First-principles data

We ran N12 on Ti2MnRh2CoAl2 (P-4m2, tetragonal) and found that its formation enthalpy is -0.77 eV/atom. We ran PET-OMAD-S (machine-learned potential) on Zr3TiC2Sn2 (P3m1) (remark: without LO-TO splitting) and found that its highest Γ-point phonon frequency is 593 cm^-1. When AuS2Cl (C222_1, orthorhombic) ([100] axis strained by +1%, remaining dimensions unchanged) is calculated with TASK, the conduction-band effective mass is 0.73 m0. When AlAsSSe3 (P1, triclinic) (under uniaxial strain of +0.8% in the [010] direction) is calculated with DFT-HSE06, the volume is 27.7 Å³/atom. When InAl3SbAs3 (P3m1, trigonal) is calculated with PET-MAD-S 1.6 (machine-learned potential), the bulk modulus B0 is 61 GPa. We ran EV93 on Co2IrPd (P2_1/m, monoclinic) and found that its electronic density of states near the Fermi level (within about 0.2 eV) is 1.048 states/eV per atom, its spin polarization ratio near the Fermi energy is -32.86 % and its largest atomic spin magnetic moment is 1.919 μB. We ran DFT-r2SCAN on Zn2BeCd3Se6 (P3m1, trigonal) and found that its formation enthalpy is -0.75 eV/atom. When Mg2AlSi2 (Immm, orthorhombic) is calculated with DFT (LDA), the electronic density of states near the Fermi level (within about 0.2 eV) is 0.316 states/eV per atom. We ran EAM (force field) on CoPt2Cu5 (I4/mmm, tetragonal) and found that its frequency of the lowest Γ-point optical mode (negative values denote imaginary frequencies) is 88.69 cm^-1. We ran DFT-HSE06 on MnRu2PdCo2 (P4mm, tetragonal) (remark: not the ground state; doubtful: it includes the strain energy of another functional's geometry) and found that its formation enthalpy is 0.11 eV/atom. When Zn4Sn2Te3Se3 (C2/m, monoclinic) is calculated with AM05, the calculated E_gap is 0.00 eV. When C2H10N2O5 (P2_12_12, orthorhombic) (P = 4 GPa) is calculated with r2SCAN+D3(BJ), the calculated direct gap Eg,dir is 3.669 eV.